DFT results

| Crystal | System | Theory | Remark | Result |
|---|---|---|---|---|
| SiBrCl* on TiSi2(131) (C54 phase, Si/Ti termination, cell with a < b < c) | - | rev-vdW-DF2 | some starts fell apart, so it may be short-lived | net QTAIM charge on the adsorbate -0.78 e; adsorption-induced work function change at a coverage of one adsorbate per 1.11 nm² 0.32 eV; ω_max of the adsorbate (harmonic) 342 cm-1 |
| adsorbed Ir(CO) on Ir(211) | - | rev-vdW-DF2 | - | net QTAIM charge on the adsorbate -0.03 e; adsorption-induced work function change at a coverage of one adsorbate per 1.09 nm² 0.23 eV; ω_max of the adsorbate (harmonic) 1973 cm-1 |
| adsorbed CH3C(C)CC(CH3)CO on Ru(10-11) | - | rev-vdW-DF2 | - | net QTAIM charge on the adsorbate -1.48 e; adsorption-induced work function change at a coverage of one adsorbate per 0.93 nm² -0.77 eV; ω_max of the adsorbate (harmonic) 3030 cm-1 |
| SiMe3(NEt2) adsorbed on hydroxylated monoclinic HfO2(-111), with 2.3 terminal OH and 2.3 bridging OH per nm² | coverage 0.76 per nm², intact | r²SCAN+rVV10 | - | net atoms-in-molecules (Bader) charge on the adsorbate 0.05 e; vacuum level shift ΔE_vac due to adsorption -0.54 eV |
| WF6 adsorbed on bare W(110) | coverage 0.88 per nm², intact | r²SCAN+rVV10 | at best metastable, as a reacted form is lower in r2SCAN+rVV10 | net atoms-in-molecules (Bader) charge on the adsorbate -1.28 e; adsorbate-induced work-function shift, Δφ 0.55 eV |
| PEt3 adsorbed on hydroxylated α-Al2O3(0001), with 15.3 bridging OH per nm² | coverage 0.73 per nm², intact | r²SCAN+rVV10 | - | net atoms-in-molecules (Bader) charge on the adsorbate 0.05 e; vacuum level shift ΔE_vac due to adsorption -0.29 eV |
| SiHMe3 adsorbed on a free sheet of graphene | coverage 0.77 per nm², intact | r²SCAN+rVV10 | - | net atoms-in-molecules (Bader) charge on the adsorbate -0.01 e; adsorbate-induced work-function shift, Δφ 0.20 eV |
| CHCHC(CHC)CHCH adsorbed on Co(0001) | - | rev-vdW-DF2 | - | net QTAIM charge on the adsorbate -1.50 e; adsorption-induced work function change at a coverage of one adsorbate per 0.85 nm² -0.84 eV; ω_max of the adsorbate (harmonic) 3034 cm-1 |
| Ni(CH2CHCH)Cp adsorbed on Ni-terminated δ-Ni2Si(100) (axes b < a < c) | - | rev-vdW-DF2 | - | net QTAIM charge on the adsorbate -0.72 e; adsorption-induced work function change at a coverage of one adsorbate per 1.05 nm² -0.88 eV; ω_max of the adsorbate (harmonic) 3097 cm-1 |
| atomic F adsorbed on α-quartz SiO2(0001) with 9.7 geminal silanols per nm² | coverage 0.70 per nm² | r²SCAN+rVV10 | a bond of the surface opens | net atoms-in-molecules (Bader) charge on the adsorbate -0.87 e; vacuum level shift ΔE_vac due to adsorption -0.01 eV; absolute net spin population of the adsorbate from Hirshfeld analysis 0.00 μB |
| ZrCl4 adsorbed on Si(100)-(2×1) with one NH2 and one H per dimer, all NH2 on the same side of the row | coverage 0.85 per nm², intact | r²SCAN+rVV10 | - | net atoms-in-molecules (Bader) charge on the adsorbate -0.16 e; vacuum level shift ΔE_vac due to adsorption 1.38 eV |
| CoCp2 adsorbed on a free monolayer of MoS2, with one top S in 16 missing | coverage 0.72 per nm², intact | r²SCAN+rVV10 | the gap nearly closes, so it's sensitive to the cell and method | net atoms-in-molecules (Bader) charge on the adsorbate 0.75 e; vacuum level shift ΔE_vac due to adsorption -2.48 eV; absolute net spin population of the adsorbate from Hirshfeld analysis 0.12 μB |
| Ta(CO)4 adsorbate on Al3Ta(110), Al-terminated | - | rev-vdW-DF2 | - | net QTAIM charge on the adsorbate -2.12 e; adsorption-induced work function change at a coverage of one adsorbate per 1.4 nm² 0.84 eV; ω_max of the adsorbate (harmonic) 1957 cm-1 |
| Al(CH3)3 adsorbed on Al/Ni-terminated NiAl(110) precovered with 1.8 (Cp) per nm² | 1.64 nm² cell | rev-vdW-DF2 | - | net QTAIM charge on the adsorbate -0.16 e; ΔWF on adsorption 0.41 eV; ω_max of the adsorbate (harmonic) 2985 cm-1 |
| Pd(acac)2 adsorbed on bare Cu(111) | coverage 0.67 per nm², intact | r²SCAN+rVV10 | - | net atoms-in-molecules (Bader) charge on the adsorbate -0.05 e; adsorbate-induced work-function shift, Δφ -1.15 eV |
| adsorbed CH2C(O)O on Pt(111) | - | rev-vdW-DF2 | - | net QTAIM charge on the adsorbate -0.56 e; adsorption-induced work function change at a coverage of one adsorbate per 1.29 nm² -0.09 eV; ω_max of the adsorbate (harmonic) 3089 cm-1 |
| Rh(C2H4)2Cp adsorbed on Rh(111) precovered with 5.1 O per nm² | 1.57 nm² cell | rev-vdW-DF2 | - | net QTAIM charge on the adsorbate 0.40 e; ΔWF on adsorption -1.37 eV; ω_max of the adsorbate (harmonic) 3156 cm-1 |
| ethyl mercaptan adsorbed on the clean (111) surface of nickel | coverage 1.20 per nm², intact | r²SCAN+rVV10 | at best metastable, as a reacted form is lower in r2SCAN+rVV10 | net atoms-in-molecules (Bader) charge on the adsorbate 0.00 e; adsorbate-induced work-function shift, Δφ -1.31 eV; absolute net spin population of the adsorbate from Hirshfeld analysis 0.03 μB |
| Si2Cl6/Si-terminated CoSi2(111) with an Co precoverage of 2.7 nm⁻² | 1.12 nm² cell | rev-vdW-DF2 | - | net QTAIM charge on the adsorbate -0.11 e; ΔWF on adsorption -0.68 eV; ω_max of the adsorbate (harmonic) 576 cm-1 |
| CH3CH2CH2C adsorbed on Sc/Si-terminated ScSi(010) (axes c < a < b) | - | rev-vdW-DF2 | the program warned about an electronic state | net QTAIM charge on the adsorbate -1.77 e; adsorption-induced work function change at a coverage of one adsorbate per 1.16 nm² -0.08 eV; ω_max of the adsorbate (harmonic) 2999 cm-1 |
| adsorbed CCHCH(O)CCC on Mo(110) | - | rev-vdW-DF2 | - | net QTAIM charge on the adsorbate -3.10 e; adsorption-induced work function change at a coverage of one adsorbate per 1.12 nm² -0.25 eV; ω_max of the adsorbate (harmonic) 3014 cm-1 |
| AlMe2Cl adsorbed on fluorinated β-Ga2O3(010), with 2.9 terminal F and 8.7 bridging F per nm² | coverage 0.73 per nm², intact | r²SCAN+rVV10 | the surface is metastable, as it has a lower form; at best metastable, as a reacted form is lower in r2SCAN+rVV10 | net atoms-in-molecules (Bader) charge on the adsorbate 0.43 e; vacuum level shift ΔE_vac due to adsorption -0.91 eV |
| NMe3 adsorbed on 4H-SiC(0001), with one OH on each top Si atom | coverage 1.02 per nm², intact | r²SCAN+rVV10 | an idealized termination | net atoms-in-molecules (Bader) charge on the adsorbate 0.08 e; vacuum level shift ΔE_vac due to adsorption -0.58 eV |
| Hf(NMe2)4 adsorbed on amorphous Si3N4 with 4.3 NH2 and 4.3 NH per nm² | coverage 0.86 per nm², intact | r²SCAN+rVV10 | one small patch, and a learned potential made the glass; the surface is metastable, as it has a lower form; a bond of the surface opens | net atoms-in-molecules (Bader) charge on the adsorbate -0.05 e; vacuum level shift ΔE_vac due to adsorption -0.18 eV |